First-principles data

r2SCAN+rVV10 predicts that non-polar orthorhombic (Pbcn) Hf0.5Zr0.5O2 with Ba on 3.12% of the cation sites and W on 3.12% of the cation sites (stress-free, one quasi-random Hf15Zr15BaWO64 cell) has an average QTAIM atomic charge of Ba of 1.55 e, an average QTAIM atomic charge of Hf of 2.73 e, an average QTAIM atomic charge of Zr of 2.70 e, an average QTAIM atomic charge of W of 3.16 e and an average QTAIM atomic charge of O of -1.34 e.

r2SCAN+rVV10 gives Hf<sub>0.5</sub>Zr<sub>0.5</sub>O<sub>2</sub> + 3.12 at.% Ba (cation basis), orthorhombic Pbca, antipolar, with 1.56% of O sites empty to balance the dopant charge (epitaxially strained to the (001) plane of the polar phase at -2% biaxial strain, in its own lowest-energy orientation, single Zr<sub>16</sub>Hf<sub>15</sub>BaO<sub>63</sub> SQS) an average QTAIM atomic charge of Ba of 1.54 e, an average QTAIM atomic charge of Hf of 2.72 e, an average QTAIM atomic charge of Zr of 2.68 e and an average QTAIM atomic charge of O of -1.35 e.

r2SCAN+rVV10 predicts that polar orthorhombic (Pca21) HfO2 with Ba on 3.12% of the cation sites and W on 3.12% of the cation sites (stress-free, one quasi-random Hf30BaWO64 cell) has an average QTAIM atomic charge of Ba of 1.53 e, an average QTAIM atomic charge of Hf of 2.73 e, an average QTAIM atomic charge of W of 3.13 e and an average QTAIM atomic charge of O of -1.35 e.